Cu7Pd2 (P-31m) | PBEsol | elastic constant C33 292.5 GPa | elastic constant C44 52.46 GPa | Poisson's ratio (Hill average) 0.355 | longitudinal speed of sound in a polycrystal 5.014 km/s | transverse speed of sound in a polycrystal 2.377 km/s | elastic Debye temperature 346.1 K
ordered ZnS0.2Se0.4Te0.4(100) surface (I-4m2), 8.2 Å film | HSE06 | surface energy 0.3 J/m²
NiCoSrP2(100) surface (I-4m2), 3.8 Å film | HSEsol (remark: doubtful) | calculated band gap 0.6 eV
AgNCO (R-3), Co substituting for Ag, 8.33% Co | r2SCAN | net spin moment of the cell 2 μB | largest spin moment on one atom 1.851 μB